Crystal; Symmetry; System; Method; Result
KLa5H5S4; No. 160; (0001) face; r2SCAN; surface energy 0.57 J/m²
CuAlTeSe; I212121; (101) surface; r2SCAN+rVV10; "ionisation energy by the slab's functional 5.23 eV; electron affinity by the slab's functional 4.04 eV"
PbCdTeO6; No. 149; -; r2SCAN+rVV10; formation energy -1.16 eV per atom
cubic ReO3; -; (110) face; r2SCAN; surface energy 0.87 J/m²
Rb2ZrO3; No. 12; -; r2SCAN+rVV10; "density 5.12 g/cm³; energy above competing phases 74 meV/atom; cohesive energy 5.34 eV/atom"
Th2Pd; No. 140; (101) face; PBE; work function 3.16 eV
Ag2ZrCl6; No. 148; -; r2SCAN+rVV10; magnetic moment 0.00 μB per atom
TlBiOF2; P4/nmm; -; vdW-DF-cx; formation energy -1.80 eV per atom